Simulation summary

| Formula | Space group | Functional | Result |
|---|---|---|---|
| CaGeN2 | I-42d | r²SCANh | computed band gap 4.09 eV |
| Pd6PbTe2 | I4mm | DFT-r2SCAN | density 10.47 g/cm³; energy above competing phases 23 meV/atom; cohesive energy 3.89 eV/atom; states at Fermi level 0.40 per eV per atom |
| cubic Li3Bi | - | r²SCAN+rVV10 | volume 18.6 Å³ per atom |
| NbIrSb | F-43m | DFT-PBE | computed band gap 0.00 eV |